Simulation summary

1. Th diffusion along the Ir(111)/Si-terminated 3C-SiC(111) coincidence interface, domain-matched at 4:3 surface unit cells, 30° twist, SiC carrying strains of 1.9% and 1.9%: RPBE (remark: the same calculation in r2SCAN missed its lab check; an idealized interface) energy change on segregation from the lowest-energy site in bulk Ir (negative if energetically favourable) -1.65 eV
2. 8-formula-unit perovskite CaTiO3 supercell with 1 K for Ca and 1 Ta for Ti, single-domain crystal at 0 K modeled by one zero-stress SQS, strain held fixed, space group P1, pseudocubic lattice constants a ≤ b ≤ c: LDA (remark: the same calculation in r2SCAN+rVV10 missed its lab check; the perovskite cell's tilts and polarity may come from its cation order; the cell is polar, so this may be a frozen ferroelectric's response; r2SCAN+rVV10 overestimates undoped CaTiO3's permittivity) effective dielectric constant along the a axis over a ±1 MV/cm field range 140, P(1 MV/cm) − P(0) along a in the stiffer sense 10.93 μC cm⁻², dielectric energy density under 1 MV/cm applied in the less polarizable sense along a 4.89 J/cm³, ΔP_a at E = 1 MV/cm (softer polarity) 13.61 μC cm⁻², a-axis stored energy density U at 1 MV/cm for the softer polarity 5.93 J/cm³
3. monoclinic HfO2, Si-on-Hf substitution neighboring a Lu-on-Hf substitution (SiHf–LuHf), lowest formation energy configuration for each q: DD-r2SCAN (remark: not checked against measurements) lowest principal value of the force dipole tensor at defect charge q = -1, Fermi level at the top of the valence band (positive when it dilates the crystal) -10.0 eV, intermediate principal double-force moment of the defect (elastic dipole, positive = expansive), charge -1, Fermi level at the top of the valence band 10.4 eV, P_1 in the -1 charge state for E_F = E_v (elastic dipole principal values ordered P_1 ≥ P_2 ≥ P_3, positive for dilatation of the crystal) 14.5 eV
4. Ni(CO) adsorbed on Al-terminated NiAl(100): rev-vdW-DF2 q_Bader(ads) -1.92 e, work-function difference between the surface with and without the adsorbate, one adsorbate per 1.0 nm² 0.61 eV, highest harmonic wavenumber of the adsorbate 1990 cm⁻¹
5. OH-terminated SiO2(101) (α-cristobalite, single silanols, 4.9 OH nm⁻²), etch step (*O)SiF2(CH3) + HF(g) + NH3(g) → *OH + NH3(g) + SiF3(CH3)(g) (HF breaking the last Si-O back bond, with NH3 as the proton's relay), 1.63 nm² surface cell: r2SCAN+rVV10 (remark: not checked against measurements; a proton is already shared or passed in the adsorbed state) co-adsorption energy of the two reactant molecules (negative if bound) -1.82 eV
6. single Ta adatom at a close-packed step of V(110): PBEsol (remark: the same calculation in r2SCAN+rVV10 missed its lab check on metal adatoms; the adatom is metastable, as it's lower once it enters or rearranges the surface) ΔE_ads at the bottom of the step, from the free atom (negative for exothermic adsorption) -8.456 eV
7. IrSi (Pnma), Be migration by the vacancy mechanism, on Si's site, paired with a vacancy of Si, axes b < a < c: optB86b-vdW on r2SCAN geometries (remark: not checked against measurements) solute–vacancy binding energy (positive = attractive) 0.11 eV
8. alpha-Al2O3 (R-3c), Pt-on-Al substitution (PtAl), total magnetization (μB): 1 for q = -4, 0 for q = -5: DD-r2SCAN (remark: it has rearranged away from the named sites; one charge is never the lowest (negative U); the same atoms are lower as another defect; an unsure charge correction) ΔQ (-4/-5) 8.09 amu^½ Å, maximum ionic displacement between the -4 and -5 charge states 0.98 Å
9. BN (F-43m), Ni-on-B substitution (NiB), charge 0, spin 3/2, about Td symmetry, nucleus: N with 3 B at 1.53 Å and 1 Ni at 1.79 Å, 1.79 Å from the atom with the most spin, mean of 4 alike: HSE06 isotropic part of the nitrogen-14 hyperfine tensor 5.97 MHz, dipolar hyperfine coupling T of ¹⁴N (A∥ = A_iso + 2T) 3.88 MHz, ¹⁴N nuclear quadrupole coupling constant -0.60 MHz, electric field gradient asymmetry parameter 0.00, ∫(ρ↑ − ρ↓) dV over the atom's Voronoi cell 0.216 electrons, s-orbital spin population in the atom's PAW sphere 0.009 electrons
10. amorphous In-Ga-Zn oxide (In:Ga:Zn = 5:1:6), O atom (bonded to 2 In, 1 Ga and 1 Zn at 1.85 to 2.28 Å), defect-free, quenched sample 7: r2SCAN (remark: such values missed their lab check; a learned potential made the glass) ¹⁷O C_Q -1.91 MHz, quadrupolar asymmetry parameter η_Q 0.52
11. TaC (Fm-3m), vacancy-mediated migration of Bi, substitutional on the C site, paired with V_C: RPBE on r2SCAN geometries (remark: not checked against measurements; may not be converged with the cell's size) solute–vacancy binding energy (positive = attractive) 0.47 eV
12. gas-phase abstraction Co(EtCp)2 + H → Co(cyclo[C(CH2CH2)CHCHCHCH])(EtCp) + H2: ωB97M-V//ωB97X-D3(BJ) (remark: this method missed its lab check on transition metals' reaction enthalpies; a species has a lower, rearranged form) 298 K reaction enthalpy -9.4 kJ mol⁻¹, Gibbs free energy of reaction at 100 °C and 1 bar -20.4 kJ mol⁻¹, Gibbs free energy of reaction at 200 °C and 1 bar -23.6 kJ mol⁻¹, Gibbs free energy of reaction at 300 °C and 1 bar -27.1 kJ mol⁻¹, Gibbs free energy of reaction at 400 °C and 1 bar -30.6 kJ mol⁻¹
13. loss of one Cl atom from adsorbed RhCl2 to the Rh(100) surface, leaving RhCl* and Cl*: optB88-vdW//rev-vdW-DF2 (remark: the same calculation in rev-vdW-DF2 missed its lab check) transition-state energy relative to the adsorbed reactant 0.20 eV
14. gaseous Ru(CO)2(N2), name: dicarbonyl(dinitrogen)ruthenium: binary-encounter-Bethe (BEB) theory on G0W0 levels//ωB97X-D3(BJ) (remark: not checked against measurements) electron-impact TICS at 8 eV 0.188 Å², electron-impact TICS at 10 eV 1.06 Å², electron-impact TICS at 12 eV 2.13 Å², electron-impact TICS at 15 eV 3.49 Å², electron-impact TICS at 20 eV 6.42 Å², electron-impact TICS at 30 eV 11.0 Å²
15. polar Pca2_1 ZrO2(111) slab between the (0001) faces of two ruthenium electrodes shorted together, 6 cation planes thick, hcp Ru strained to fit the film, abrupt single-domain model, polarization counted from cubic fluorite, with 1 O removed for each outermost cation at its top interface: TASK on r2SCAN+rVV10 geometries (remark: not checked against measurements) interface-averaged electron Schottky barrier in the up-polarized state minus that in the down-polarized state -0.31 eV
16. sixfold-coordinated site on the α-AlF3 (01-12) surface, reaction Al(PMe3)* + PMe3(g) → Al(PMe3)2* at a top Al atom (originally bonded to 6 F), 1.92 nm² surface cell: RPBE//r2SCAN+rVV10 (remark: not checked against measurements; a state may be metastable) energy of reaction for ligand uptake 1.23 eV
17. YF3(010) surface, ligand transfer F* + TiCl4 → Cl* + TiFCl3, which hands Cl to a top Y atom (originally bonded to 8 F), 1.66 nm² surface cell: HSE06-D3(BJ)//r2SCAN+rVV10 (remark: r2SCAN+rVV10 missed its lab check on barriers; a higher saddle may lie on the way; a lower path may exist; the saddle may be that of another motion) ΔE‡ relative to the initial state 0.55 eV, saddle-point energy relative to the separated reactants -0.53 eV, transition-state energy relative to the adsorbed products 0.70 eV
18. the third transition state in the aqueous cleavage of the Si-Si bond of Si(OH)3-SiF3 (a cluster model of silicon) by HF, 3 further explicit waters, etchant at 1 mol/L, associative path; at this point: H transfer: B3LYP-D4/C-PCM interatomic distance r(Si-Si) for the bond to the departing group 4.280 Å, modulus of the imaginary frequency ω_i 848 cm⁻¹
19. one adsorbed C atom on an Mo(100) substrate: transition-state theory on PBEsol (remark: the same calculation in r2SCAN+rVV10 missed its lab check on barriers; probably depends on the cell's size) jump rate per path along the easiest diffusion direction at 25 °C 8.3e-19 s⁻¹, jump rate per path along the easiest diffusion direction at 100 °C 1.5e-12 s⁻¹, jump rate per path along the easiest diffusion direction at 250 °C 2.1e-05 s⁻¹, jump rate per path along the easiest diffusion direction at 400 °C 0.20 s⁻¹
20. a 4-atom Sb cluster on bare TiC(100), unreacted with the surface: RPBE (remark: the same calculation in r2SCAN+rVV10 missed its lab check) E(heaped or upright) − E(flat-lying) 1.06 eV
21. clean monoclinic ZrO2(-111), ordered monolayer of the phosphonic acid C12H11O3P (R-PO(OH)2 → RPO3H* + H*, R = biphenyl-4-yl, H* on a surface anion): rev-vdW-DF2 (remark: this kind of calculation missed its lab check; at one density or more, a proton has passed between the heads, so the equation gives their average form; at one density or more, protons moved, so the layer isn't quite the equation's product) grafting density σ with the lower energy per molecule (tested at 2.25 and 4.51) 2.25 molecules/nm²
22. gas-phase dissociative ionization e⁻ + MoCpF2 → MoCpF + F⁺ + 2 e⁻: CCSD(T)//ωB97X-D3(BJ) (remark: not checked against measurements; a ground state's spin is unsure) 0 K thermochemical threshold energy 22.07 eV
23. fluorinated (110) surface of rutile SnO2 bearing 9.3 F atoms per nm², reaction Sn(C2H5)3* + F* + C2H6(g) → Sn(C2H5)4* + HF(g) at a top Sn atom (originally bonded to 5 O and 1 F), 1.29 nm² surface cell: HSE06-D3(BJ)//r2SCAN+rVV10 (remark: not checked against measurements; a state may be metastable; sensitive to the slab's thickness) energy of reaction for ligand uptake 2.43 eV
24. CoSi2 (Fm-3m), brittle cleavage along a (111) sheet of Si solutes occupying Co lattice sites, fluorite-type, Si density 2.05 per nm² = 1/4 per primitive plane cell, neutral cell, crack between atomic planes separated by 1.53 Å, Si-terminated on both surfaces: PBEsol on rescaled r2SCAN geometries (remark: not checked against measurements) change in relaxed work of separation per Si atom (bulk-to-surface segregation energy, negative if embrittling) -0.83 eV, change in relaxed work of separation ΔW_sep/W_sep,0 relative to the pure crystal -8.0 %, relaxed cleavage energy (sum over both faces) 3.15 J/m^2